DFT results

Nb5WSb2 in P42/nnm by r2SCAN -> formation energy -0.3 eV/atom
BeIn15As15Se in R3m by HSEsol -> cell volume per atom 27 Å³/atom
CuGaSnSeS₃ in P1, P replacing S by the study of a defect (r2SCAN, against HSE06's band edges) -> dopant formation energy ΔEf at EF = E_VBM + Eg/2 1.27 eV
CuSb in Cmcm by a learned potential, on a structure that the potential relaxed and DFT didn't -> MLIP-relaxed volume (no DFT relaxation) 19.91 Å³/atom, formation energy from a machine-learning potential on its own relaxed structure without DFT relaxation 0.092 eV/atom, ΔE_MLIP vs. competing phases (MLIP-relaxed, not DFT-relaxed) 132 meV/atom
Na2SrBi3ReO13 in P-3 by vdW-DF-cx -> volumetric mass density 6.18 g cm⁻³, energy relative to competing phases 29 meV/atom
Ba₈ScHf₃Ta₄O₂₄ in Pm-3m, compare: mixture by PBEsol -> V0 (PBEsol) 13.87 Å³/atom, formation energy calculated with the PBEsol functional -3.224 eV/atom
BaSrNdAlSe5 in Fmmm by HSE06 (remark: 4f levels left out) -> computed minimum direct band gap 1.86 eV, computed band gap including spin-orbit coupling 1.85 eV
HgW2Se2S2 in P-3m1 by r2SCAN -> formation energy -0.6 eV/atom